DFT results

NaBeH3 (P21/c); DFT-r2SCAN; hole mass (along b) 1.1 m_e; hole mass (at 10° from the normal to the bc plane) 2.6 m_e; hole mass (at 10° from c) 10 m_e
triclinic NiP2O7 (P-1); r2SCAN+U; hole mass (at 17° from [011]) 3.0 m_e; hole mass (at 8° from [1−11]) 6.2 m_e; hole mass (at 12° from [110]) 22 m_e
tetragonal Tl2CuCdCl6 (I4/m); r2SCAN+rVV10; hole mass (in the ab plane) 2.5 m_e; hole mass (along c) 2.3 m_e
orthorhombic CaBeZr2N4 (Cmcm); DFT-r2SCAN; hole mass (along c) 0.48 m_e; hole mass (along a) 1.5 m_e; hole mass (along b) 2.8 m_e
monoclinic C6H4Br2O2S (Cc); r2SCAN+rVV10; hole mass (along b) 4.3 m_e; hole mass (along c) 11 m_e
orthorhombic SrPb3S4 (Cmmm); r2SCAN+rVV10; hole mass (along c) 0.16 m_e; hole mass (along b) 0.19 m_e; hole mass (along a) 0.19 m_e
SrY2PtO5 (P4/mbm); DFT-r2SCAN; hole mass (in the ab plane) 4.0 m_e; hole mass (along c) 1.2 m_e
tetragonal GaMoSbO6 (P4_2nm); DFT-r2SCAN; hole mass (in the ab plane) 5.5 m_e; hole mass (along c) 14 m_e
triclinic Cs2K2Cd3O5 (P-1); DFT-r2SCAN; hole mass (at 13° from [101]) 2.3 m_e; hole mass (at 23° from the normal to the bc plane) 6.0 m_e; hole mass (at 11° from the normal to the ac plane) 22 m_e
monoclinic CaCoTeO6 (C2); r2SCAN+U; hole mass (at 11° from [101]) 2.2 m_e; hole mass (along b) 3.1 m_e; hole mass (at 12° from [10−1]) 7.6 m_e
monoclinic CsTl2SF (P2_1/m); r2SCAN+rVV10; hole mass (along b) 0.50 m_e; hole mass (along c) 0.51 m_e; hole mass (normal to the bc plane) 10 m_e
orthorhombic BaSr2PbS4 (Imma); r2SCAN+rVV10; hole mass (along a) 0.70 m_e; hole mass (along b) 0.93 m_e; hole mass (along c) 7.3 m_e
tetragonal BiHfNbO6 (P4_2nm); DFT-r2SCAN; hole mass (in the ab plane) 1.0 m_e; hole mass (along c) 1.7 m_e
rhombohedral Na2BaCaCl6 (R3); r2SCAN+rVV10; hole mass (in the ab plane) 12 m_e; hole mass (along c) 5.8 m_e
trigonal KYSnBr6 (P-31c); r2SCAN+rVV10; hole mass (in the ab plane) 10 m_e; hole mass (along c) 13 m_e
tetragonal Ba2Ca2Sb2S (I4/mmm); r2SCAN+rVV10; hole mass (in the ab plane) 0.60 m_e; hole mass (along c) 0.43 m_e
rhombohedral KGa(CO3)2 (R-3); DFT-r2SCAN; hole mass (in the ab plane) 5.0 m_e
hexagonal La4FeOS6 (P6_3mc); DFT-r2SCAN; hole mass (along c) 11 m_e
monoclinic Li5CuS3 (C2/c); DFT-r2SCAN; hole mass (along c) 0.56 m_e; hole mass (along b) 2.1 m_e; hole mass (normal to the bc plane) 17 m_e
rhombohedral CoRuF6 (R-3); r2SCAN+U; hole mass (in the ab plane) 32 m_e; hole mass (along c) 22 m_e
rhombohedral GdInSe2 (R-3m); r2SCAN+rVV10; hole mass (in the ab plane) 0.45 m_e; hole mass (along c) 0.16 m_e
monoclinic LiB2N2H11 (P2_1/c); r2SCAN+rVV10; hole mass (along c) 1.8 m_e; hole mass (along b) 5.8 m_e; hole mass (normal to the bc plane) 29 m_e
rhombohedral Sr3LaTa3O12 (R3m); DFT-r2SCAN; hole mass (in the ab plane) 3.2 m_e; hole mass (along c) 4.0 m_e
orthorhombic Sr3CdBr8 (C222); r2SCAN+rVV10; hole mass (along a) 1.9 m_e; hole mass (along c) 2.8 m_e
trigonal KNiIO6 (P312); DFT-r2SCAN; hole mass (in the ab plane) 5.0 m_e; hole mass (along c) 29 m_e
monoclinic KCrUO6(NO3) (P2_1/c); DFT-r2SCAN; hole mass (along c) 6.8 m_e; hole mass (along b) 7.0 m_e; hole mass (normal to the bc plane) 14 m_e
tetragonal B4CO4 (I-4); DFT-r2SCAN; hole mass (in the ab plane) 3.8 m_e; hole mass (along c) 1.4 m_e
triclinic WBrCl3 (P-1); r2SCAN+U+rVV10; hole mass (at 6° from c) 3.4 m_e; hole mass (at 26° from [111]) 12 m_e
Hf2ZrNi4Bi2Sb2 (I-42m); DFT-r2SCAN; hole mass (in the ab plane) 0.37 m_e
trigonal RbTlIrF6 (P-31c); DFT-r2SCAN; hole mass (in the ab plane) 19 m_e
triclinic Na2MnP2O7 (P-1); r2SCAN+U; hole mass (at 9° from b) 34 m_e
tetragonal Rb4GeSe4 (P4_2/nmc); r2SCAN+rVV10; hole mass (in the ab plane) 5.3 m_e; hole mass (along c) 20 m_e